DFT results

Al2CuAuSe4 in No. 82, +1.12% shear deformation between [100] and [001]
functional: DFT-PBEsol
lowest ω_opt(Γ) (< 0 if imaginary): 19.99 cm-1

Bi4O4TeSe in Cmmm
functional: DFT (LDA)
mean atomic volume: 18.5 Å3/atom

Au2HPS4 in No. 1, lattice fixed to that of Ag2HPS4
functional: DFT-PBEsol
calculated band gap: 1.21 eV

AgRuBa2C in No. 123
functional: SOGGA
formation energy from the elements: 0.22 eV atom⁻¹

ZrMg3 in No. 187
functional: PET-OMat-S (machine-learned potential)
formation energy from the elements: 0.02 eV atom⁻¹

InZnAu4Sr in No. 119
functional: DFT-HSE06
mean atomic volume: 20.4 Å3/atom

Ra2ScBiO6 in Fm-3m
functional: DFT (LDA)
mean atomic volume: 14.8 Å3/atom

Ti2ZnGe3 in Amm2
functional: DFT-PBEsol
density of states within about 0.2 eV of the Fermi energy: 0.504 states/eV per atom
polycrystalline shear modulus in the Voigt-Reuss-Hill approximation: 79.40 GPa
Young's modulus E in the Hill approximation: 195.8 GPa
ν_VRH: 0.233
v_L (polycrystal): 5.773 km s⁻¹
speed of sound (shear waves, polycrystal): 3.407 km s⁻¹